DFT results

Task: estimate the EAM (force field) result for rhombohedral CoNi4Pd8Pt3 [R3m].
Answer: elastic constant C44 50.93 GPa and highest zone-centre vibration of the computed cell 269.8 cm⁻¹

Task: estimate the PET-OMat-S (machine-learned potential) result for rhombohedral HfLi2O6W [R3].
Answer: elastic constant C44 110.2 GPa, Poisson's ratio (Hill average) 0.211, longitudinal speed of sound in a polycrystal 5.930 km/s, transverse speed of sound in a polycrystal 3.588 km/s and elastic Debye temperature 531.3 K

Q: What does Stillinger-Weber (force field) give for rhombohedral ordered Hg0.8Zn0.2Se [R3m]?
A: The elastic constant C44 is 16.50 GPa, the Poisson's ratio (Hill average) is 0.338, the longitudinal speed of sound in a polycrystal is 3.227 km/s, the transverse speed of sound in a polycrystal is 1.597 km/s and the elastic Debye temperature is 178.0 K.

Q: What does MACE-MPA-0 (machine-learned potential) give for tetragonal AlCo2Fe3 [P4/mmm]?
A: The elastic constant C44 is 132.0 GPa, the Poisson's ratio (Hill average) is 0.299, the longitudinal speed of sound in a polycrystal is 6.064 km/s, the transverse speed of sound in a polycrystal is 3.248 km/s and the elastic Debye temperature is 473.2 K.

Q: What does PET-MAD-S 1.6 (machine-learned potential) give for rhombohedral As2BeSn [R3m]?
A: The elastic constant C44 is 34.62 GPa.

Task: estimate the MACE-MPA-0 (machine-learned potential) result for hexagonal C2SiTa [P63mc].
Answer: elastic constant C44 39.09 GPa

Task: estimate the PET-MAD-S 1.6+D3(BJ) (machine-learned potential) result for rhombohedral ordered In0.5Ga0.5Se [R3m].
Answer: elastic constant C44 10.17 GPa

Q: What does EAM (force field) give for tetragonal FeNi6Pt [P4/mmm]?
A: The elastic constant C44 is 116.5 GPa and the Poisson's ratio (Hill average) is 0.331.